Calculated properties

crystal	space group	theory	result
RhSc<sub>6</sub>Te<sub>2</sub>	P-62m, No. 189	r2SCAN	mean Bader charge (Sc) 1.23 e; mean Bader charge (Rh) -3.52 e; mean Bader charge (Te) -1.92 e
ordered Ba<sub>0.5</sub>Sr<sub>0.5</sub>IrSi	P4mm, No. 99	r²SCAN+rVV10	mean Bader charge (Ba) 1.05 e; mean Bader charge (Sr) 1.15 e; mean Bader charge (Ir) -1.54 e; mean Bader charge (Si) 0.44 e
SrAg4In8	I4/mmm	r2SCAN	mean Bader charge (Sr) 1.36 e; mean Bader charge (Ag) -0.35 e; mean Bader charge (In) 0.00 e
PPtSb	P2<sub>1</sub>3, No. 198	r2SCAN	mean Bader charge (Pt) -0.55 e; mean Bader charge (Sb) 0.74 e; mean Bader charge (P) -0.19 e
Al<sub>2</sub>CrPt<sub>9</sub>	P4/mmm, No. 123	r2SCAN	mean Bader charge (Cr) 1.18 e; mean Bader charge (Pt) -0.61 e; mean Bader charge (Al) 2.17 e
AgGa<sub>3</sub>Pd	C2/m, No. 12	r2SCAN	mean Bader charge (Pd) -0.64 e; mean Bader charge (Ag) -0.18 e; mean Bader charge (Ga) 0.27 e
Cu<sub>7</sub>Ga<sub>3</sub>Y<sub>2</sub>	P2/m, No. 10	r2SCAN	mean Bader charge (Y) 1.71 e; mean Bader charge (Cu) -0.39 e; mean Bader charge (Ga) -0.24 e
Br<sub>2</sub>Cl<sub>5</sub>Cu<sub>2</sub>K<sub>3</sub>	I4/mmm, No. 139	r²SCAN+U+rVV10	mean Bader charge (K) 0.87 e; mean Bader charge (Cu) 0.92 e; mean Bader charge (Br) -0.64 e; mean Bader charge (Cl) -0.63 e
Ca<sub>2</sub>P<sub>2</sub>Zn	P6<sub>3</sub>/mmc, No. 194	r2SCAN	mean Bader charge (Ca) 1.43 e; mean Bader charge (Zn) 0.43 e; mean Bader charge (P) -1.64 e
CaNi<sub>4</sub>Sn<sub>2</sub>Y	P-6m2, No. 187	r2SCAN	mean Bader charge (Ca) 1.39 e; mean Bader charge (Y) 1.70 e; mean Bader charge (Ni) -0.67 e; mean Bader charge (Sn) -0.20 e
Am<sub>2</sub>BrO<sub>2</sub>	C2/m, No. 12	r2SCAN	mean Bader charge (Am) 1.75 e; mean Bader charge (O) -1.35 e; mean Bader charge (Br) -0.81 e
CdO<sub>6</sub>TeTh	P-31c, No. 163	r2SCAN	mean Bader charge (Cd) 1.35 e; mean Bader charge (Th) 2.89 e; mean Bader charge (Te) 3.45 e; mean Bader charge (O) -1.28 e
full-Heusler MnRu<sub>2</sub>Sn	-	r2SCAN	mean Bader charge (Ru) -0.68 e; mean Bader charge (Mn) 0.79 e; mean Bader charge (Sn) 0.57 e
In<sub>2</sub>S<sub>5</sub>Sn<sub>2</sub>	C2/m, No. 12	r²SCAN+rVV10	mean Bader charge (In) 1.36 e; mean Bader charge (Sn) 1.01 e; mean Bader charge (S) -0.95 e
AlRuSc<sub>4</sub>	F-43m, No. 216	r2SCAN	mean Bader charge (Sc) 1.18 e; mean Bader charge (Ru) -2.88 e; mean Bader charge (Al) -1.71 e
NbO<sub>8</sub>Sr<sub>6</sub>	Fm-3m, No. 225	r2SCAN	mean Bader charge (Sr) 1.55 e; mean Bader charge (Nb) 2.42 e; mean Bader charge (O) -1.46 e
Ag<sub>6</sub>GaSn	P4/mmm, No. 123	r2SCAN	mean Bader charge (Ag) -0.09 e; mean Bader charge (Ga) 0.25 e; mean Bader charge (Sn) 0.26 e
Na4PbF6	Cmcm	r2SCAN	mean Bader charge (Na) 0.89 e; mean Bader charge (Pb) 1.57 e; mean Bader charge (F) -0.86 e
Al<sub>3</sub>MgPd<sub>2</sub>	P6/mmm, No. 191	r2SCAN	mean Bader charge (Mg) 1.61 e; mean Bader charge (Pd) -2.75 e; mean Bader charge (Al) 1.30 e
Ti4Au3Sn2	C2/m	r2SCAN	mean Bader charge (Ti) 1.19 e; mean Bader charge (Au) -1.30 e; mean Bader charge (Sn) -0.41 e
Pt<sub>2</sub>Sn<sub>3</sub>	P6<sub>3</sub>/mmc, No. 194	r2SCAN	mean Bader charge (Pt) -1.15 e; mean Bader charge (Sn) 0.76 e
Cl<sub>6</sub>KRuTl	C2, No. 5	r²SCAN+rVV10	mean Bader charge (K) 0.88 e; mean Bader charge (Tl) 0.78 e; mean Bader charge (Ru) 1.42 e; mean Bader charge (Cl) -0.51 e
Sr3BiAs	Pmmn	r²SCAN+rVV10	mean Bader charge (Sr) 1.37 e; mean Bader charge (Bi) -2.03 e; mean Bader charge (As) -2.07 e
Al<sub>3</sub>Hf<sub>2</sub>Rh	P6<sub>3</sub>/mmc, No. 194	r2SCAN	mean Bader charge (Hf) 1.15 e; mean Bader charge (Rh) -3.61 e; mean Bader charge (Al) 0.44 e